| compound | symmetry | measured | functional | result |
|---|---|---|---|---|
| Ni2RuPt4Ag2 | #164 | - | r2SCAN meta-GGA | density 15.33 g/cm³; energy above competing phases 72 meV/atom; cohesive energy 4.92 eV/atom; states at Fermi level 0.80 per eV per atom |
| Ni4Co2O5(O2) | #164 | - | r2SCAN+U | density 6.31 g/cm³ |
| Ti6Ni17Si7 | #107 | - | r2SCAN meta-GGA | density 7.06 g/cm³; energy above competing phases 7 meV/atom; cohesive energy 5.36 eV/atom; states at Fermi level 0.49 per eV per atom |
| CdIn2S4 | Fd-3m | density = 4.93 g/cm³ (spinel) | r2SCAN+rVV10 | density 4.86 g/cm³; energy above competing phases -43 meV/atom; cohesive energy 3.52 eV/atom |
| Al | Fm-3m | density = 2.7 g/cm³ (fcc), cohesive energy = 3.39 eV per atom (sublimation energy) | r2SCAN meta-GGA | density 2.82 g/cm³; energy above competing phases 1 meV/atom; cohesive energy 3.59 eV/atom; states at Fermi level 0.37 per eV per atom |
| ZnThN2 | Pnma | - | r2SCAN meta-GGA | density 9.83 g/cm³; energy above competing phases -45 meV/atom; cohesive energy 5.38 eV/atom |
| LiMgAl4V6O16 | R3m | - | r2SCAN meta-GGA | density 4.21 g/cm³; energy above competing phases 27 meV/atom; cohesive energy 6.13 eV/atom; states at Fermi level 0.18 per eV per atom |
| BiCuTe | #156 | - | r2SCAN+D4 | density 9.13 g/cm³; states at Fermi level 0.379 per eV per atom |
| NiZn3 | #194 | - | r2SCAN meta-GGA | density 8.42 g/cm³; energy above competing phases 34 meV/atom; cohesive energy 2.44 eV/atom; states at Fermi level 0.37 per eV per atom |
| CaCu16Be7Ge8Te32 | #81 | - | HSEsol | density 5.88 g/cm³; energy above competing phases 25 meV/atom |
| SrCa2GeS4 | #156 | - | r2SCAN meta-GGA | density 3.15 g/cm³; energy above competing phases 44 meV/atom; cohesive energy 4.61 eV/atom |
| CsSc3Te4 | #164 | - | DFT (PBEsol) | density 5.46 g/cm³; energy above competing phases 7 meV/atom; states at Fermi level 0.40 per eV per atom |